an adlayer of SiCl on Co(0001), 0.85 nm² cell | rev-vdW-DF2 (remark: the program warned about an electronic state) | WF at 8.2 per nm²: 5.00 eV | layer-averaged Bader charge of the adsorbates at a surface density of 8.2 nm⁻²: 0.37 e
Si–O bond scission by H3PO4 in water for the SiH3–OSiH3 cluster model of hydrogen silsesquioxane (HSQ), direct mechanism with no adduct intermediate, 3 additional explicit waters, etchant concentration 1 mol/L | ωB97M-V/C-PCM//B3LYP-D4 (remark: this method missed its lab check) | G(reactant complex) − G(separated reactants) at 25 °C: 37.3 kJ mol⁻¹ | free-energy barrier from the separated reactants for forming one Si–O bond and cleaving another Si–O bond with 3 hydrogen transfers at 25 °C: 68.7 kJ mol⁻¹ | Gibbs free energy change from the separated reactants to the product complex at 25 °C: 23.6 kJ mol⁻¹
silicon carbide (SiC) (#186), (0001) cleavage with H occupying interstitial sites on the fracture plane, 4H polytype, H coverage 12.2 nm⁻² (1 per primitive surface cell), charge-neutral cell, cleaved between atomic planes spaced 1.89 Å apart, one face Si-terminated and the other C-terminated | HSE06 on r2SCAN geometries (remark: not checked against measurements; may depend on the slab's thickness; the guests by themselves already part the crystal) | E_seg per H atom (bulk → relaxed cleavage surface, negative values weaken cohesion): -3.65 eV | relative change in relaxed cleavage energy compared with the pristine crystal: -98.8 % | Griffith work of fracture after relaxation (both fracture surfaces together): 0.090 J m⁻²
gaseous SnClBr, name: bromochlorotin | ωB97M-V//ωB97X-D3(BJ) | Br 4p character of the vertically ionized orbital: 36 % | Sn 5s character of the vertically ionized orbital: 25 % | Cl 3p character of the vertically ionized orbital: 20 % | Sn 5p character of the vertically ionized orbital: 17 % | r_rms of the orbital vacated on vertical ionisation: 2.2 Å
titanium mononitride (TiN) (#225), step edge parallel to [011] between (100) terraces, vicinal (3 -1 1), terrace width = 4.5 Å, step height = 1 layer, unreconstructed, minimum-energy edge termination (PBEsol, midpoint μ), CN_min = 3 (N), N excess vs bulk + terraces = 0.5 atoms/period | LDA on rescaled PBEsol geometries (remark: the same calculation in r2SCAN+rVV10 missed its lab check) | step formation energy per period at chemical potentials midway between the elemental limits: 1254 meV | step formation energy β per unit length (chemical potentials halfway between the elemental limits): 424.2 meV/Å | step formation energy per period in the Ti-rich limit (μ_Ti of pure Ti): 2343 meV | step formation energy per period in the N-rich limit (μ_N of pure N): 165 meV
gaseous Zn(OSiMe3), name: (trimethylsiloxo)zinc | binary-encounter-Bethe (BEB) theory on Hartree-Fock orbitals with an ωB97M-V threshold (remark: not checked against measurements) | total electron-impact ionization cross section at the peak: 16.0 Å² | electron energy at which the ionization cross section peaks: 76 eV
non-crystalline SiO2 carrying 4.1 OH per nm² of surface, O atom (in a molecule with no bond to the surface; bonded to C and Si; accepting an H bond from O) of intact adsorbed SiMe3(OEt), adsorbed at an areal density of 0.69/nm² | r2SCAN on r2SCAN+rVV10 geometries (remark: one small patch, and a learned potential made the glass; the surface is metastable, as it has a lower form) | O Bader charge (ground state): -1.39 e | final-state partial charge on O from Bader analysis, including the charge of the core hole: -0.80 e | number of electrons gained by the adsorbate on core-hole formation from Bader analysis, which overestimates the charge transfer: 0.08
a-InGaO (In:Ga = 1:1), In atom (bonded to 6 O; to 5 O without the defect; 2.75 Å from the defect) at an O vacancy holding two H (charge +2; as one H on metal and a hydroxyl; the missing O was bonded to 2 In and 1 Ga; nearest metals Ga at 1.9 Å, In at 2.3 Å, In at 2.3 Å, Ga at 3.6 Å and In at 3.7 Å) | r2SCAN (remark: such values missed their lab check, which had only other elements; a learned potential made the glass) | nuclear quadrupole interaction constant C_Q(¹¹⁵In): 318 MHz | EFG asymmetry parameter η: 0.62
Y2Ni12As7 (#174), r²SCAN geometry | r2SCAN + SOC + Boltzmann transport with a constant mean free path (remark: the same calculation in r2SCAN missed its lab check; so anisotropic that a polycrystal's value can lie far from the mean) | apparent Hall density at T = 295 K based on the magnitude of the average RH: 0.809 ×10²² cm⁻³ | Hall mobility per nm of mean free path at 295 K: 2.81 cm²/(V s)
bare (0001) surface of α-Al2O3, O atom (bonded to H and C) of intact adsorbed EtCOOH, adsorbed at an areal density of 0.73/nm² | r2SCAN ΔSCF on r2SCAN+rVV10 geometries (remark: not checked against measurements; at best metastable, as a reacted form is lower; less sure, as electrons probably drifted into a level that the hole pulls down) | core-level O 1s binding-energy shift (relative to O bonded to H and C in gaseous EtCOOH): 1.03 eV | final-state (screening) part of the O 1s shift (relative to O bonded to H and C in gaseous EtCOOH): -0.93 eV
Cl-covered Si(001)-2×1, strained by −1.5% in its plane, reaction SiH4(g) + Cl* → H* + SiH3Cl(g) (exchange with a surface group; the two bonds swap partners) at a surface Si atom, 2.29 nm² cell | transition-state theory on ωB97M-V//r2SCAN+rVV10 (remark: not checked against measurements) | log10 of the rate in s⁻¹ per unoccupied site for gas-phase reactant at 1 Torr crossing the barrier at 400 °C: -9.3 | log10 of the rate in s⁻¹ per unoccupied site for gas-phase reactant at 1 Torr crossing the barrier at 600 °C: -6.4 | log10 of the rate in s⁻¹ per unoccupied site for gas-phase reactant at 1 Torr crossing the barrier at 800 °C: -4.6 | log10 of the rate in s⁻¹ per unoccupied site for gas-phase reactant at 1 Torr crossing the barrier at 1000 °C: -3.3
anatase titania, lithium diffusing interstitially, path: the lowest for long-range travel, charge +1 | HSE06 (remark: not checked against measurements) | lowest eigenvalue of the saddle-point elastic dipole tensor relative to the orientation-averaged ground state (positive for lattice expansion): -4.1 eV | ΔP2 (ΔP1 ≤ ΔP2 ≤ ΔP3), principal values of the saddle-point elastic dipole minus the orientation-averaged ground-state dipole, positive = expansive: 1.2 eV | ΔP_max, largest principal elastic dipole of the transition state after subtracting the orientation-averaged ground-state dipole (positive for dilatation of the crystal): 4.0 eV
Si28B6P4O75 glass (a borophosphosilicate with Si, B and P in the atomic proportions 14:3:2), one CO2 molecule, at one cell's bottleneck, in a ring of 6 Si, 2 B and 8 O atoms, centred 2.46 Å from the nearest atom of the undisturbed glass, closest contact O to O 2.51 Å, at the transition state | r2SCAN+rVV10 (remark: the glass is a bond-switching model) | highest harmonic vibrational wavenumber of the guest in the rigid glass: 2470 cm^-1 | 2nd largest harmonic wavenumber of the guest species with the host immobilized: 1390 cm^-1 | 3rd highest harmonic vibrational wavenumber of the guest in the rigid glass: 610 cm^-1 | rigid-host harmonic frequency ω of guest mode 4 (in descending order of frequency): 590 cm^-1 | rigid-host harmonic frequency ω of guest mode 5 (in descending order of frequency): 260 cm^-1 | rigid-host harmonic frequency ω of guest mode 6 (in descending order of frequency): 240 cm^-1
clean Cu(111), O atom (bonded to Mo, and to 2 Cu of the surface) of intact adsorbed MoO2Cl2, adsorbed at an areal density of 1.14/nm² | RPBE ΔSCF on r2SCAN+rVV10 geometries (remark: its lab check passed, but had no case like this; partly dissociated, with a bond stretched by over 18%; at best metastable, as a reacted form is lower) | O 1s core-level binding energy relative to EF (calibrated against one experimental peak): 530.21 eV
(110) surface of molybdenum with a 2×1 superstructure of oxygen in threefold hollows at half-monolayer coverage, Cl atom (bonded to 3 Mo of the surface) of adsorbed atomic Cl, adsorbed at an areal density of 0.89/nm² | RPBE ΔSCF on r2SCAN+rVV10 geometries (remark: not checked against measurements) | Cl 2p3/2 binding energy shift relative to Cl bonded to H in gas-phase HCl (work function of the adsorbate-free surface added): -3.54 eV
NiF adsorbed on Ni-terminated δ-Ni2Si(100) (axes b < a < c) | rev-vdW-DF2 | nearest-neighbour Ni_ads–Si_surf distance: 2.25 Å | shortest bond between an Ni atom of the adsorbate and an Ni atom of the surface: 2.41 Å | nearest-neighbour F_ads–Ni_surf distance: 2.02 Å | Ni–F bond length in the adsorbate: 1.91 Å
Ti vacancy in a stack of monoclinic HfO2(010) between TiN(001) electrodes with 3.7 more O per nm², topmost electrode plane facing the oxide at interface 1, 5 N + 1 O ligands, Ns = 9.4×10¹³ cm⁻² | r2SCAN (remark: one site in one model; only its sign was checked against measurements) | ΔSBH for electrons (positive = increase in effective work function): -0.03 eV
SiClF3 on the Si-terminated (111) surface of CoSi2 | r2SCAN+rVV10//rev-vdW-DF2 (remark: the same calculation in rev-vdW-DF2 missed its lab check on binding energies) | free energy of adsorption with harmonic vibrational contributions at 200 °C and 10 Pa: 0.87 eV | free energy of adsorption with harmonic vibrational contributions at 300 °C and 10 Pa: 1.09 eV | free energy of adsorption with harmonic vibrational contributions at 400 °C and 10 Pa: 1.32 eV
the reaction N2H4* → 2 NH2* on Rh(111) precovered with 4.0 NH per nm², 1.01 nm² cell | rev-vdW-DF2 (remark: not checked against measurements) | reaction energy for separately adsorbed reactants and products: -1.18 eV
aqueous Ge–Ge hydrolysis of the germanium model cluster Ge(GeH3)3–GeH3, in neat water with 3 additional explicit waters, direct route without adduct formation | ωB97M-V/C-PCM//B3LYP-D4 (remark: this method missed its lab check; rough, as its top isn't a saddle; ωB97M-V's barriers for Ge and SiGe are far above those from measured etch rates) | Gibbs energy of activation at 25 °C taken as the largest increase from the reactants or any preceding minimum: 217.4 kJ mol⁻¹ | base-10 logarithm of the per-bond Eyring rate (s⁻¹) in neat water at 25 °C: -25.3
gas-phase ion-pair formation e⁻ + Nb(NEt2)3 → Nb(NEt2)2⁻ + NEt2⁺ (rearranged) + e⁻ | PBE0-D3(BJ)//ωB97X-D3(BJ) (remark: not checked against measurements) | thermochemical threshold at 0 K: 8.17 eV
reaction Ir(Me-amd)* + O* → Ir* + CH3NC(CH3)(O)NCH3* on Ir(111), Me-amd: N,N'-dimethylacetamidinate | RPBE//rev-vdW-DF2 (remark: this method puts whole depositions too far uphill) | reaction energy for separately adsorbed reactants and products: 1.81 eV
hydroxylated m-HfO2(-111) slab with 2.3 singly coordinated and 2.3 bridge-bonded OH groups per nm² of surface, Hf atom (in C11H13Hf; bonded to 11 C, and to O of the surface) of the adsorbed product of the step O-H* + HfCp2Me2 → O-Hf(C5H5)2Me* + CH4, adsorbed at an areal density of 0.76/nm² | r2SCAN on r2SCAN+rVV10 geometries (remark: the product may have lower forms) | Hf Bader charge (ground state): 2.22 e | final-state partial charge on Hf from Bader analysis, including the charge of the core hole: 2.14 e | number of electrons gained by the adsorbate on core-hole formation from Bader analysis, which overestimates the charge transfer: 0.25
In–As bond cleavage in In(OH)2(H2O)-AsH2 (a cluster model of InAs) by HF in aqueous solution, 3 additional explicit H₂O, etchant at 1 mol L⁻¹, path starting with binding of the new group at the metal center | B3LYP-D4/C-PCM (remark: this method missed its lab check; the metal has fewer neighbors than in many solids, so may react far more easily than its film; the metal may hold too few waters; ωB97M-V's barriers on metals are below measured ones) | ΔG at 25 °C from the lower to the upper of the two points defining the ωB97M-V barrier: 102.6 kJ mol⁻¹